First-principles data

α-cobalt(II) iodide (P-3m1, trigonal) was studied in r2SCAN+U+rVV10, where its bulk over shear modulus equals 1.84, its longitudinal sound speed equals 2.62 km/s, its transverse sound speed equals 1.47 km/s, its mean sound speed equals 1.64 km/s, its Debye temperature equals 155 K and its minimum lattice thermal conductivity equals 0.31 W/(m K). Within r2SCAN+rVV10, C8H22I6N2 (P-1, triclinic) is found to have a gap slope with pressure of -136 meV/GPa, a computed gap slope with log volume of 1.35 eV, a computed least direct gap slope with log volume of 1.37 eV and a hydrostatic bulk modulus of 9.9 GPa. Within r²SCAN, BaFe2Al3 (Cmcm, orthorhombic) is found to have a mean Bader basin volume (Ba) of 26.7 Å³, a mean Bader basin volume (Fe) of 20.9 Å³ and a mean Bader basin volume (Al) of 16.2 Å³. Within r2SCAN shifted to the HSE06 gap, α-K3NiO2 is found to have a refractive index at long wavelengths of 1.73, an electronic permittivity of 2.99, a refractive index at 589 nm of 1.77, a birefringence at long wavelengths of 0.064, a birefringence at 589 nm of 0.076 and a Abbe number of 22.